Simulation summary

compound  case  functional  remark  result
(101) surface of α-cristobalite SiO2 with a single-silanol density of 4.9 nm⁻²  etch step (*O)2SiF2 + HCl(g) + NH3(g) → (*O)SiClF2 + *OH + NH3(g) (HCl breaking the Si-O back bond, with NH3 as the proton's relay; once the site has reacted with 1 HF), 1.63 nm² surface cell  r2SCAN+rVV10  -  change in the cell's outward dipole (after the step, with any gaseous product gone, from the surface before the step) 0.22 e Å
Si(100)-2×1 with the dangling bond of every dimer atom saturated by one H  etch step (*Si)2(*SiH)Si(OH) + H2O(g) + NH3(g) → (*Si)(*SiH)Si(OH)2 + *SiH + NH3(g) (H2O breaking the Si-Si back bond, with NH3 as the proton's relay), 1.18 nm² surface cell  r2SCAN+rVV10  the saddle covers only a later part of the step  change in the cell's outward dipole (at the transition state, from the surface before the step) 0.31 e Å; Hirshfeld charge of the reacting O atom (at the transition state) -0.28 e; Hirshfeld charge of the reacting N atom (at the transition state) -0.14 e